Computed values

strontium platinum germanide (Sr2Pt3Ge5) [Ibam] was studied in DFT (r2SCAN), where its volume equals 19.8 Å³/atom.